First-principles data

1. the reaction Rh(cod)(Cp)* → Rh(cyclo[CH2CH2CHCHCH2CHCHCH])(Cp)* + H* on Rh(211), cod: 1,5-cyclooctadiene: rev-vdW-DF2 (remark: this method missed its lab check) activation barrier relative to the adsorbed reactant 0.43 eV, transition-state level on the energy profile, with the gas-phase reactant as zero -2.74 eV
2. dissociation of adsorbed CH2C(C)CH2 into adsorbed CH2C(C)CH and H on Mo(111): RPBE//rev-vdW-DF2 activation barrier relative to the adsorbed reactant 0.53 eV
3. reaction Ru(EtCp)2* → Ru(cyclo[C(CHCH3)CHCHCHCH])(EtCp)* + H* on Ru(0001) precovered with 10.1 H per nm², simulation cell of 1.59 nm² in the surface plane: optB88-vdW//rev-vdW-DF2 (remark: the same calculation in rev-vdW-DF2 missed its lab check on clean surfaces' barriers; the search may have missed a lower arrangement of the layer) activation barrier relative to the adsorbed reactant 0.63 eV, transition-state energy relative to that on the clean surface, both referenced to the gas phase 0.28 eV
4. dissociation of adsorbed CH3C(O)O into adsorbed CH3CO and O on Ir(211): RPBE//rev-vdW-DF2 activation barrier relative to the adsorbed reactant 1.57 eV